the elementary step WOI3* + * → WI3* + O* on W(110) was studied in harmonic transition-state theory on rev-vdW-DF2 (remark: this method missed its lab check on barriers; further bonds break past the saddle), where its base-10 logarithm of the forward reaction rate constant in s⁻¹ at 200 °C equals 10.9, its base-10 logarithm of the forward reaction rate constant in s⁻¹ at 300 °C equals 11.2 and its base-10 logarithm of the forward reaction rate constant in s⁻¹ at 400 °C equals 11.4.
a single Si adatom on 4H-SiC(0001), with one H on each top Si atom was studied in r²SCAN+rVV10 (remark: this method missed its lab check on barriers; the adatom is metastable, as it's lower once it enters or rearranges the surface; it has partly or wholly broken a bond of the surface), where its E_a for hopping along the fast-diffusion direction equals 1.249 eV.
Within r²SCAN-D4/SMD//B3LYP-D4 with no outer waters and a literature proton hydration energy, the aqueous equilibrium [Mg(NO3)(H2O)5]⁺ ⇌ [Mg(NO3)(OH)(H2O)4] + H⁺ (ligand, in any protonation state: nitrate) (remark: the same calculation in ωB97M-V/SMD missed its lab check; the method's mean absolute error on like measurements is 4.0 log units) is found to have a negative base-10 logarithm of the acid dissociation constant at 25 °C of 12.8.
Within a mean-field microkinetic model on r²SCAN+rVV10//rev-vdW-DF2 (worse than guessing on published processes), thermal ALD of Mo on Mo(111) from MoOCl4, then Si2H6 (doses: 10 Pa for 2 s then 100 Pa for 10 s, with 5 s purges) (remark: this model missed its lab check; some by-products' volatility is assumed; no growth of Mo, with solid SiO2 favoured; that may be false, as this functional puts deposition too far uphill) is found to have a net number of Mo atoms deposited per unit area per cycle at 100 °C of 0.00 atoms/nm² and a net number of Mo atoms deposited per unit area per cycle at 200 °C of 0.00 atoms/nm².
A defect pair of Al incorporated on the Ga sublattice and Ca incorporated on the Ga sublattice in wurtzite GaN (No. 186) (charge +1, spin 1, about C1 symmetry, nucleus: N with 3 Ga at 1.96 to 1.98 Å and 1 Ca at 2.27 Å, with the most spin) was studied in HSE06, where its ¹⁴N principal hyperfine coupling constant (smallest in magnitude) equals -4.16 MHz, its ¹⁴N A-tensor eigenvalue of intermediate magnitude equals -4.19 MHz, its principal ¹⁴N hyperfine coupling constant of largest magnitude equals 48.8 MHz and its core polarisation term of the ¹⁴N isotropic HFCC equals -18.0 MHz.
Within HSE06 on r²SCAN geometries, an O atom (bonded to 1 In and 2 Ga; 2.91 Å from the defect) at an O vacancy (charge +2; the missing O was bonded to 1 Ga and 2 Zn; nearest metals Ga at 2.2 Å, Zn at 2.4 Å, Zn at 2.6 Å, Ga at 3.2 Å and Ga at 3.5 Å) in amorphous 1:4:1 indium-gallium-zinc oxide (remark: such values missed their lab check; a learned potential made the glass; includes a lasting rearrangement of the glass) is found to have a C_Q (e²qQ/h) of ¹⁷O of 5.27 MHz.
Within PBEsol on HSE06 geometries, an O vacancy (charge 0; 2.0 Å into the amorphous InGaZn4O7 from the interface; nearest its centre are Zn at 1.6 Å, Ga at 2.0 Å and Zn at 2.0 Å) in a stack of amorphous HfO2 on amorphous InGaZn4O7 (remark: atoms' shifts narrowly missed their lab check; one small model of the interface; includes a wider rearrangement of the stack; atoms move off their sites) is found to have an initial-state Zn 2p XPS shift produced by the defect at a single atomic site 1.6 Å from its center of 0.87 eV, an initial-state Ga 2p XPS shift produced by the defect at a single atomic site 2.0 Å from its center of 0.12 eV, an initial-state Zn 2p XPS shift produced by the defect at a single atomic site 2.0 Å from its center of 0.57 eV, an initial-state O 1s XPS shift produced by the defect at a single atomic site 2.4 Å from its center of 0.40 eV, an initial-state O 1s XPS shift produced by the defect at a single atomic site 2.5 Å from its center of 0.31 eV and an initial-state O 1s XPS shift produced by the defect at a single atomic site 2.7 Å from its center of 0.45 eV.
Within RPBE//r²SCAN+rVV10, the etch step *AlF + *N + HF(g) + H2O(g) → *AlF-F + *N-H + H2O(g), where F is shared with Al (HF splitting its H-F bond over AlF and N, with H2O as the proton's relay) on AlN(10-10) with all outermost Al and N atoms singly capped by F and H respectively (0.93 nm² slab model) (remark: not checked against measurements; a better way to the gas may need less) is found to have a desorption energy E_des of the volatile product of 0.13 eV.
Mg incorporated on the Ge sublattice in alpha-quartz GeO2 (No. 152) (spin-polarized, total moment 4 μB at charge state +2 and 3 μB at charge state +1, not the lowest-energy structure but a metastable one at charge state +1) was studied in HSE06 (remark: it has rearranged away from the named sites; the same atoms are lower as another defect; the spin is unsure), where its (2+/1+) level relative to the valence band maximum equals 0.80 eV and its (2+/1+) level's depth below the conduction band minimum equals 4.79 eV.
one Ti atom replacing one Si atom 5.6 Å under the Si-terminated (021) face of ZrSi2 (lattice constants c < a < b, Ti shifts off the site in the relaxed structure) was studied in r²SCAN+rVV10 on rescaled rev-vdW-DF2 geometries (remark: the same calculation in rev-vdW-DF2 missed its lab check on pure metals), where its substitution energy E_sub (Ti on the Si site, elemental solid reference states) equals 1.06 eV.
An In atom (neighbours O at 2.13, 2.15, 2.22, 2.36 and 2.64 Å; H at 1.70 Å; nearest metal Zn at 2.87 Å; 1.7 Å from the defect) at interstitial H (charge -1; as H on metal; nearest metals In at 1.7 Å, Ga at 2.5 Å, Ga at 3.1 Å, Ga at 3.1 Å and In at 3.2 Å) in amorphous 1:2:1 indium-gallium-zinc oxide was studied in r²SCAN (remark: such values missed their lab check, which had only other elements; a learned potential made the glass; usually not the lowest form at this charge), where its ¹¹⁵In quadrupolar coupling constant C_Q equals -480 MHz and its η (EFG) equals 0.56.
The ligand transfer F* + TiCl4 → Cl* + TiFCl3, which hands Cl to a top Y atom (originally bonded to 3 O and 3 F) on fluorinated (111)-oriented slab of bixbyite Y2O3 with 3.1 × 10¹⁴ fluorine atoms per cm² (A = 1.94 nm² per surface cell) was studied in r²SCAN+rVV10 (remark: this method missed its lab check on barriers; the ligand ends on another atom; the products lie above the transition state; the reagent may bind far more strongly at the surface's O; the saddle covers only part of the step), where its highest overall barrier between any state and a later state, with the desorption step counted equals 1.98 eV.
Within rev-vdW-DF2, Cu in place of one Si atom 3.4 Å below the Si/Ti-terminated TiSi(210) surface (axes b < c < a) (remark: this method missed its lab check on pure metals) is found to have a substitution energy E_sub (Cu on the Si site, elemental solid reference states) of 1.37 eV and a ΔE_seg (this site minus the equivalent site at 5.0 Å depth) of 0.04 eV.
the reaction Ti(N(CH3)2)2Cl2(g) + 3/2 N2H4(g) → TiN(s) + 2 CH3NCH2(g) + 2 HCl(g) + 2 NH3(g) was studied in r²SCAN+rVV10//rev-vdW-DF2 (remark: this method missed its lab check, putting depositions too far uphill), where its electronic reaction energy ΔE_r equals 0.52 eV, its Gibbs free energy change at 200 °C for gaseous reactants and products each at 1 bar equals -2.17 eV, its Gibbs free energy change at 300 °C for gaseous reactants and products each at 1 bar equals -2.64 eV and its Gibbs free energy change at 400 °C for gaseous reactants and products each at 1 bar equals -3.11 eV.
A defect pair of C incorporated on the Al sublattice and Zr incorporated on the Al sublattice in α-Al2O3 (No. 167) (charge +1, spin 1/2, about C3 symmetry, nucleus: Al with 6 O at 1.84 to 1.96 Å, 2.96 Å from the atom with the most spin, mean of 3 alike) was studied in HSE06 (remark: this charge is never the stable one), where its e²qQ/h of ²⁷Al equals 5.44 MHz, its quadrupole asymmetry parameter equals 0.39, its ∫(ρ↑ − ρ↓) dV over the atom's Voronoi cell equals 0.003 electrons, its s-projected spin magnetization within the atom's PAW sphere equals 0.001 electrons, its p contribution to the site's PAW-sphere spin magnetisation equals 0.001 electrons and its d contribution to the site's PAW-sphere spin magnetisation equals 0.001 electrons.
the CoSi(100) slab with one Zr atom substituted at the Si site 4.4 Å below its Co/Si-terminated surface was studied in r²SCAN+rVV10 on rescaled rev-vdW-DF2 geometries (remark: the same calculation in rev-vdW-DF2 missed its lab check on pure metals; the slab may have a lower magnetic state; the clean slab may be magnetic), where its substitution energy E_sub (Zr on the Si site, elemental solid reference states) equals 1.68 eV.